Calculated properties

Within HSE06, BaCeO3 (barium cerate) [Pnma] is found to have a magnetic moment per atom of 0.00 μ_B/atom. Within HSE06+D3, Bi2Te2S [R-3m] is found to have a lowest E_f (antisite pair) of 1.40 eV. H_i in wurtzite cadmium telluride [P6_3mc] was studied in r2SCAN, against HSE06's band edges, where its EC − ED equals 0.36 eV, its distance of the deepest charge transition level from the closer band edge equals 0.36 eV, its acceptor ionization energy equals 1.19 eV and its defect formation energy of interstitial hydrogen in the +1 charge state for EF at the top of the valence band equals 1.01 eV. Within r²SCAN, AlVO3 [R-3] (remark: the magnetic order is undecided) is found to have a magnetic moment per atom of 0.00 μ_B/atom.